First-principles data

Formula & Space group & Theory & Result \\
\hline
Mg$_{2}$Cd$_{2}$Zn$_{2}$SeS$_{5}$ & P1, triclinic & SevenNet-l3i5 (machine-learned potential) & shear modulus (Hill average) 18.44 GPa; Young's modulus (Hill average) 49.84 GPa; highest zone-centre vibration of the computed cell 332.1 cm⁻¹; energy of mixing from MgCdZnSe3 and MgCdZnS3 in the Cm structure -0.002 meV/atom; Poisson's ratio (Hill average) 0.351; longitudinal speed of sound in a polycrystal 4.624 km/s \\
PbSnTeSe & P21/m & DFT (r2SCAN) & calculated smallest direct gap 0.453 eV \\